Computed values

2×1-reconstructed Si₀.₅Ge₀.₅(100) surface, one Cl per dimer atom, etch step (*Si)SiCl3 + HCl(g) → *SiH + SiCl4(g) (HCl breaking the last Si-Si back bond; once the site has reacted with 2 Cl2), 1.22 nm² cell by r2SCAN+rVV10 (remark: includes the strain of a crowded layer; one random arrangement of the alloy; other bonds change too; the saddle covers only a later part of the step) -> zero-point correction to the activation barrier (from the start of the path) -0.06 eV, zero-point correction to the transition-state energy (relative to the separated reactants) -0.04 eV
clean AlN (101̄0) facet, reaction SiH4(g) → SiH3* + H* (dissociative adsorption; SiH3 goes to the N atom and H to the Al atom) at two bonded surface atoms (bare Al and bare N), 1.23 nm² cell by r2SCAN+rVV10 -> zero-point correction to the activation barrier (from the adsorbed state) 0.00 eV, zero-point correction to the transition-state energy (relative to the separated reactants) 0.07 eV, zero-point correction to the adsorption energy before reaction 0.07 eV, zero-point correction to the reaction energy (from the separated reactants to the product) 0.07 eV
α-cristobalite SiO2(101) with 4.9 single silanols per nm², reaction O-H* + Si2H6 → O-SiH3* + SiH4 (first ligand exchange), 1.63 nm² cell by r2SCAN+rVV10 -> zero-point correction to the activation barrier (from the adsorbed state) -0.08 eV, zero-point correction to the transition-state energy (relative to the separated reactants) -0.05 eV, zero-point correction to the adsorption energy before reaction 0.03 eV, zero-point correction to the reaction energy (from the separated reactants to the separated products) -0.04 eV
4H-SiC(0001) with a monolayer of F (one on each outermost Si atom), etch step (*C)3SiF + HF(g) → (*C)2SiF2 + *CH (HF breaking the Si-C back bond), 0.98 nm² cell by r2SCAN+rVV10 (remark: on the hexagonally stacked one of this polytype's two terraces) -> zero-point correction to the activation barrier (from the adsorbed state) -0.04 eV, zero-point correction to the transition-state energy (relative to the separated reactants) -0.02 eV, zero-point correction to the adsorption energy before reaction 0.02 eV, zero-point correction to the reaction energy (from the separated reactants to the product) 0.12 eV